According to a mean-field microkinetic model on r2SCAN+rVV10//rev-vdW-DF2 (worse than guessing on published processes), the HfN film grown by thermal ALD from successive HfF4, H2 and NH3 exposures, in that order, on Hf/N-terminated HfN(100) (doses: 10 Pa for 2 s then 100 Pa for 10 s then 100 Pa for 10 s, with 5 s purges) (remark: this model missed its lab check; the model lacks some of a nitride's states, so a lack of growth may be false; no growth of HfN; that may be false, as this functional puts deposition too far uphill) has a net Hf growth per cycle at 100 °C of 0.00 atoms/nm², a net N growth per cycle at 100 °C of 0.00 atoms/nm², a net Hf growth per cycle at 200 °C of 0.00 atoms/nm², a net N growth per cycle at 200 °C of 0.00 atoms/nm², a net Hf growth per cycle at 300 °C of 0.00 atoms/nm² and a net N growth per cycle at 300 °C of 0.00 atoms/nm².

At the level of a mean-field microkinetic model on optB88-vdW//rev-vdW-DF2 (worse than guessing on published processes), thermal ALD of HfSi on Si-terminated HfSi(210) (axes b < c < a) from Hf(CH3)2Cp2, then SiH3CH3 (doses: 10 Pa for 2 s then 100 Pa for 10 s, with 5 s purges) (remark: this model missed its lab check; the model has no sink for the precursor's carbon, so any that stays limits growth; no growth of HfSi, with solid SiC favoured; that may be false, as this functional puts deposition too far uphill) shows a net Hf growth per cycle at 100 °C of 0.00 atoms/nm², a net Si growth per cycle at 100 °C of 0.00 atoms/nm², a net Hf growth per cycle at 200 °C of 0.00 atoms/nm², a net Si growth per cycle at 200 °C of 0.00 atoms/nm², a net Hf growth per cycle at 300 °C of 0.00 atoms/nm² and a net Si growth per cycle at 300 °C of 0.00 atoms/nm².